DFT results

We ran r2SCAN+rVV10 on a top Zr atom (originally bonded to 6 F) carrying 4 OH (the surface has 4 F fewer) on β-ZrF4 (100) facet (surface area of 1.54 nm² per cell) and found that its Bader charge of the Zr atom is 2.79 e, its total Bader charge of the ligands is -2.54 e, its outward displacement of the Zr atom is 0.10 Å, its length of the Zr atom's shortest bond to the surface is 2.10 Å and its number of the Zr atom's remaining bonds to the surface is 2. We ran HSE06 on r2SCAN geometries on vanadium on the silicon sublattice at the Si-core 30° Shockley partial dislocation in CSi [F-43m] (Burgers vector 1/6⟨112⟩, line along ⟨110⟩, glide plane (111), core structure: glide set, with its core atoms paired along the line, one defect per 12.3 Å of line) (remark: the same calculation in r2SCAN missed its lab check in Si) and found that its binding energy to the dislocation (positive if they attract, Fermi level 0.77 eV above the valence band) is 0.40 eV and its binding energy to the dislocation (positive if they attract, Fermi level 2.23 eV above the valence band) is 0.79 eV. We ran r2SCAN on r2SCAN+rVV10 geometries on a Cl atom (in Cl3Ti; bonded to Ti, and to Pt of the surface; one of 2 alike) of the adsorbed product of the step TiCl4 → TiCl3* + Cl* on Pt(111) (clean surface) (0.94 nm⁻² coverage) (remark: the program warned about the relaxation's electronic state; the product may have lower forms) and found that its Bader charge of Cl (ground state) is -0.49 e, its Bader charge of Cl (with the core hole, counting its charge) is 0.02 e and its adsorbate's gain of Bader electrons with the core hole (which overstates the charge transfer) is 0.65. We ran rev-vdW-DF2//r2SCAN+rVV10 on the reaction Ta(NMe2)5 → Ta(NMe2)4* + NMe2* (dissociative adsorption) on bare α-Al2O3(0001) (in-plane supercell area of 1.37 nm²) (remark: not checked against measurements) and found that its adsorption energy before reaction (negative if bound) is -2.43 eV, its reaction energy (from the separated reactants to the product) is -3.71 eV and its reaction energy (from the separated reactants to the product, at the best site found) is -3.92 eV. When one impact of a neutral 25 eV Ar atom on freestanding graphene (0° incidence along the surface normal, b = 0.76 Å and b = 0.86 Å for two top-layer C atoms, Ts = 0 K, when the projectile feels the largest force) is calculated with r2SCAN (remark: not checked against measurements; one trajectory, not a mean), the potential energy (relative to the slab at rest and the projectile far away) is 13.53 eV. When the O–Si complex (O_i–Si_In) in cubic In2O3 (C1-symmetric defect with net charge +2) is calculated with RPBE at r2SCAN's lattice, the bond length O-O (at the defect) is 1.392 Å and the mean distance from Si to 3 O neighbours (for the defect's Si) is 1.775 Å. When the etch step (*Ge)2(*GeF)SiF + F(g) → (*Ge)(*GeF)SiF2 + *Ge• (F• breaking the Si-Ge back bond, from the Si side; Ge in place of three of the site's Si neighbours) on (2×1) Si(100) with F on every dimer atom, one each (surface area of 1.18 nm² per cell) is calculated with HSE06-D3(BJ)//r2SCAN+rVV10 with a ωB97M-V cluster correction (remark: not checked against measurements; its electronic state is in doubt), the reaction energy (from the separated reactants to the product) is -3.81 eV. When Si–Ge bond cleavage in Si(OH)2F-GeH3 (a cluster model of SiGe) by HF in aqueous solution (associative pathway, 3 additional explicit waters, etchant concentration 1 mol/L) is calculated with PBE0-D3(BJ)/SMD//B3LYP-D4 (remark: this method missed its lab check), the Gibbs energy of the reactant complex relative to the separated reactants (25 °C) is 13.9 kJ/mol, the Gibbs energy of the first transition state relative to the separated reactants (Si-F forms and 2 H transfers, 25 °C) is 37.5 kJ/mol, the Gibbs energy of the first intermediate relative to the separated reactants (adduct, 25 °C) is 26.8 kJ/mol, the Gibbs energy of the second transition state relative to the separated reactants (Si-Ge breaks, 25 °C) is 63.7 kJ/mol, the Gibbs energy of the second intermediate relative to the separated reactants (with the bond broken and a new group on the center, 25 °C) is 43.2 kJ/mol and the Gibbs energy of the product complex relative to the separated reactants (25 °C) is -84.1 kJ/mol. We ran LC-ωPBE-D3(BJ)/SMD//B3LYP-D4 on the aqueous cleavage of the Sc-N bond of ScF2(H2O)-NHSc(OH)2(H2O) (a cluster model of ScN) by HF (3 further explicit waters, etchant at 1 mol/L, a path on which the metal first binds the new group) (remark: this method missed its lab check; the metal has fewer neighbors than in many solids, so may react far more easily than its film; the metal may hold too few waters; ωB97M-V's barriers on metals are below measured ones; forms with a further bridge, which can be much lower, were left out) and found that its Gibbs energy barrier at 25 °C (largest rise from the reactants or any minimum reached first) is 49.9 kJ/mol and its log10 of the Eyring rate per bond in s⁻¹ (25 °C, 1 mol/L of etchant) is 4.0. When Re on Zn's site in zinc-blende ZnSe [F-43m] is calculated with r2SCAN, the Bader charge of the Re atom (defect charge +3) is 1.06 e, the Bader charge of the Re atom (defect charge +2) is 0.96 e and the Bader charge of the Re atom (defect charge +1) is 0.82 e. When an O atom (bonded to 1 In and 2 Ga at 1.84 to 2.15 Å) in amorphous In-Ga oxide (In:Ga = 1:1) (defect-free, quenched sample 7) is calculated with r2SCAN (remark: such values missed their lab check; a learned potential made the glass), the quadrupole coupling C_Q of ¹⁷O is 5.24 MHz and the field-gradient asymmetry η is 0.69. We ran ωB97M-V//ωB97X-D3(BJ) on the gas-phase dissociative electron attachment e⁻ + Mg(NH2)(NHtBu) → Mg(NHtBu) + NH2⁻ (remark: not checked against measurements) and found that its thermochemical threshold energy at 0 K is 3.03 eV. We ran LAK on r2SCAN geometries on an H atom (neighbours Zn at 1.70 Å (which has 3 O), Zn at 1.75 Å (3 O); nearest O at 2.68 and 3.06 Å) at an O vacancy holding one H (charge +1; as H on metal; the missing O was bonded to 1 In and 3 Zn; nearest metals Zn at 1.9 Å, Zn at 2.3 Å, Zn at 2.5 Å, In at 2.8 Å and Zn at 3.8 Å) in amorphous indium gallium zinc oxide with an atomic ratio of In:Ga:Zn = 2:1:2 (remark: such values missed their lab check, which had only other elements; a learned potential made the glass) and found that its quadrupole coupling C_Q of ²H is -0.038 MHz and its field-gradient asymmetry η is 0.47. When the 12 O atoms (those within 4 Å of the defect) at interstitial H (charge -1; as H on metal; nearest metals Ga at 1.6 Å, Ga at 2.3 Å, Ga at 3.0 Å, Ga at 3.1 Å and Ga at 3.2 Å) in glassy Ga2O3 is calculated with r2SCAN (remark: not checked against measurements; a learned potential made the glass; usually not the lowest form at this charge; without the cell's charged background, about 0.2 eV higher per unit of positive charge), the mean initial-state O 1s binding-energy shift (relative to the same atoms without the defect) is -0.06 eV. When an O atom (of a hydroxyl; neighbours Zn at 2.00 Å (which has 5 O), In at 2.26 Å (4 O); H at 0.965 Å; 0.97 Å from the defect) at interstitial H (charge -1; as a hydroxyl; nearest metals Ga at 2.4 Å, Zn at 2.4 Å, In at 2.7 Å, Ga at 3.0 Å and Ga at 3.0 Å) in amorphous In-Ga-Zn oxide (In:Ga:Zn = 1:3:2) is calculated with LAK ΔSCF on r2SCAN geometries (remark: a learned potential made the glass; metals trap two of the electrons, and in HSE06 such forms are almost never as stable as charge +1; without the cell's charged background, about 0.2 eV higher per unit of positive charge), the core-level O 1s binding-energy shift (relative to its element's mean in the defect-free film) is 0.75 eV. When an SnS-type monolayer of SnGeSSe (Ge and S above, Sn and Se below) (uniform polarization reversal at fixed lattice, s is the path length over all atoms) is calculated with r2SCAN+rVV10 (remark: not checked against measurements), the polar displacement of the metals along the armchair axis at s = 1.6 Å is -0.44 Å, the polar displacement of the metals along the armchair axis at s = 1.78 Å is -0.53 Å and the polar displacement of the metals along the armchair axis at s = 1.99 Å is -0.60 Å. We ran HSE06 on an O atom (bonded to 1 P at 1.61 Å and 1 Si at 1.64 Å with an angle of 140°; bonded to the added P; 0.8 Å into the amorphous SiO2 from the interface) at a Ge dangling bond (backed by two Ge and one O) with P in place of the Ge (charge 0; 0.6 Å into the Ge from the interface) in a stack of SiO2 on Ge(001) (remark: one small model of the interface) and found that its intrinsic-atomic-orbital (IAO) charge of O (ground state) is -0.83 e. We ran r2SCAN on grain-boundary diffusion of H in the bcc Mo Σ13 (510)[001] symmetric tilt boundary (remark: this method missed its lab check) and found that its activation energy including any defect formation (along [001]) is 0.33 eV, its activation energy including any defect formation (along [1-50]) is 1.19 eV, its activation energy in the easiest direction minus the bulk's is 0.16 eV and its activation energy in the easiest direction minus the bulk's, plus the segregation energy is -0.84 eV. We ran ωB97X-D3(BJ) on the TS for the abstraction RhCl(CO)2 + GeH3 → Rh(CO)2 + GeH3Cl in the gas phase (doublet pathway) and found that its magnitude of the imaginary frequency is 117 cm-1, its Rh-Ge distance (additional bond between the two reactants) is 2.61 Å, its Rh-Ge Mayer bond order (additional bond between the two reactants) is 0.41, its total Hirshfeld charge on the first reactant's atoms is -0.12 e and its net spin population on the first reactant's atoms is 0.70. When a wurtzite Al0.67Sc0.33N(0001) thin-film capacitor with its top and bottom Pt(111) electrodes shorted together (8 cation planes thick, ordered alloy with zigzag chains of the rarer cation, fcc Pt strained to fit the film, abrupt single-domain model, with Ru in place of the metal of the electrode's first plane at its top interface, polarized away from the top interface, planes counted from the interface that the polarization points away from) is calculated with r2SCAN+rVV10 (remark: not checked against measurements; an electrode reconstructed), the mean cation Bader charge in cation plane 7 is 2.23 e and the mean cation Bader charge in cation plane 8 is 2.18 e. When the H–Ti complex (H_i–Ti_Mg) in MgO [Fm-3m] (charge -1, spin 1, about C3v symmetry, nucleus: Ti with 1 H at 1.69 Å and 6 O at 2.23 to 2.25 Å, part of the defect and with the most spin) is calculated with r2SCAN on HSE06 geometries (remark: transition-metal guests' couplings missed their lab check; much of the isotropic part may be the PAW potential's error; the orbital term is left out, and may be large; in a test radical the isotropic part was over 25% off the all-electron value), the isotropic ⁴⁷Ti hyperfine coupling a is 20.8 MHz. When an O atom (bonded to 3 In; 3.43 Å from the defect) at interstitial H (charge +1; as a hydroxyl; nearest metals In at 2.7 Å, In at 2.7 Å, In at 2.8 Å, In at 2.9 Å and In at 3.0 Å) in a-InGaO (In:Ga = 3:1) is calculated with LAK on r2SCAN geometries (remark: such values missed their lab check; a learned potential made the glass; includes a lasting rearrangement of the glass), the quadrupole coupling C_Q of ¹⁷O is 5.63 MHz. When the product complex of the gas-phase ligand exchange Cu(iPr-amd) + SiH(CH3)3 → CuH + Si(CH3)3(N(C(CH3)(NCH(CH3)2))(CH(CH3)2)) (singlet; iPr-amd: N,N'-diisopropylacetamidinate) is calculated with ωB97M-V//ωB97X-D3(BJ) (remark: not checked against measurements), the enthalpy at 298 K relative to the separated reactants is -129.3 kJ/mol. We ran r2SCAN on a Ga atom (bonded to 5 O at 1.85 to 2.03 Å) in a-GaZnO (Ga:Zn = 2:1) (quenched structure 3, no defects) (remark: such values missed their lab check; a learned potential made the glass) and found that its quadrupole coupling C_Q of ⁷¹Ga is -15.4 MHz and its field-gradient asymmetry η is 0.41.